| Compound | Space group | Case | Functional | Remark | Result | experiment |
|---|---|---|---|---|---|---|
| rhombohedral Ca$_{2}$Ni$_{17}$ | R$\bar{3}$m | elements: metals | DFT-r2SCAN | - | energy of the cheapest swap of two unlike atoms 2.09 eV | - |
| rhombohedral strontium arsenate | R$\bar{3}$m | - | DFT-r2SCAN | - | bulk modulus 92 GPa | - |
| orthorhombic BeTiN$_{2}$ | Pna2$_{1}$ | (110) face | DFT-r2SCAN | - | surface energy 1.59 J/m2 | - |
| yttrium orthoaluminate perovskite | - | - | DFT-r2SCAN | - | density 5.35 g/cm³; energy above competing phases -1 meV/atom; cohesive energy 6.88 eV/atom | density 5.35 g/cm³ (orthorhombic perovskite) |
| monoclinic Ca$_{8}$MgCd$_{3}$As$_{4}$Te$_{6}$ | Pm | - | r2SCAN+rVV10 | - | formation energy -1.43 eV/atom | - |
| orthorhombic La$_{2}$Sn$_{3}$Bi$_{5}$ | Cmmm | (010) face | DFT-r2SCAN | - | surface energy 0.14 J/m2 | - |
| orthorhombic Li$_{21}$Pd$_{16}$H$_{21}$ | Pmmm | - | r2SCAN, harmonic | - | lowest optical phonon at Γ (negative if imaginary) by r2SCAN 33 cm⁻¹; highest phonon at Γ without the LO shift by r2SCAN 1695 cm⁻¹; lowest phonon among the waves that double the cell (negative if imaginary) by r2SCAN 11 cm⁻¹; most imaginary phonon (negative, or 0 if there is none) by r2SCAN 0 cm⁻¹; top of the phonon spectrum by r2SCAN 1700 cm⁻¹; mean phonon frequency by r2SCAN 499 cm⁻¹ | - |
| monoclinic Rb$_{2}$GdScO$_{4}$ | Pc | - | DFT-r2SCAN | the magnetic order is undecided | net magnetic moment 0.88 μB/atom | - |
| monoclinic DyRuGeSi | P2$_{1}$/m | - | DFT-r2SCAN | - | formation energy -0.89 eV/atom | - |
| orthorhombic AgCuSb$_{2}$S$_{4}$ | Pmc2$_{1}$ | - | r2SCAN+D4 | - | bulk modulus 49 GPa | - |
| monoclinic CuGaTeS | Cc | (20$\bar{1}$) face | r2SCAN+rVV10 | - | surface energy 0.56 J/m2 | - |
| triclinic Cs$_{2}$S$_{3}$O$_{10}$ | P$\bar{1}$ | - | r2SCAN+rVV10 | - | shear modulus 6 GPa; Young's modulus 17 GPa | - |
| tetragonal hafnium oxide | - | - | DFT-HSE06 | - | calculated band gap 6.37 eV | HfO2 (phase not stated): band gap 5.6 eV |
| tetragonal SmRh$_{2}$Ge$_{2}$ | I4/mmm | elements: metals | DFT-r2SCAN | - | energy of the cheapest swap of two unlike atoms 2.61 eV | - |
| La6PaO12 | R-3 | - | DFT-r2SCAN | - | mean surface energy of the equilibrium shape 0.73 J/m²; share of the equilibrium shape on its main form of face 66 %; flatness of the equilibrium shape 1.12; elongation of the equilibrium shape 1; sphericity of the equilibrium shape 0.87; formation energy of a 5 nm particle -3.561 eV per atom | - |
| Na2Mn13Ge3 | I4/mmm | - | DFT-r2SCAN | - | mean surface energy of the equilibrium shape 0.57 J/m²; share of the equilibrium shape on its main form of face 68 %; flatness of the equilibrium shape 4.22; elongation of the equilibrium shape 1; sphericity of the equilibrium shape 0.67; formation energy of a 5 nm particle 0.024 eV per atom | - |
| orthorhombic CsBa$_{2}$Sr(CN$_{2}$)(N$_{3}$)F$_{4}$ | Cmme | (001) face | band alignment in G0W0 (on r2SCAN's bands) | - | ionisation energy by G0W0 at the most stable face 3.37 eV; electron affinity by G0W0 -2.10 eV | - |
| orthorhombic MoNiPt | Pmmn | $\mathrm{V_{Ni}}^{0}$ center | DFT-r2SCAN | - | change of the net moment by a vacancy 0.00 μB | - |
| orthorhombic Ba$_{2}$AlSbTe$_{2}$ | Pnma | (001) face | r2SCAN+rVV10 | - | surface energy 0.47 J/m2 | - |
| Lu6Zr21C26 | I4mm | - | DFT-r2SCAN | - | net magnetic moment 0.02 μB/atom | - |
| tetragonal YZr$_{2}$VO$_{8}$ | I$\bar{4}$2m | - | DFT-r2SCAN | - | net magnetic moment 0.00 μB/atom | - |
| hexagonal YOs$_{3}$Be$_{2}$Al$_{6}$ | P6/mmm | - | DFT-r2SCAN | - | net magnetic moment 0.00 μB/atom | - |
| tetragonal ordered Mg$_{0.2}$Hg$_{0.8}$S | I$\bar{4}$m2 | (001) face | r2SCAN+rVV10 | - | surface energy 0.31 J/m2 | - |
| MnFeSn4 | P4/m | - | DFT-r2SCAN | - | shear modulus 46 GPa; Young's modulus 111 GPa | - |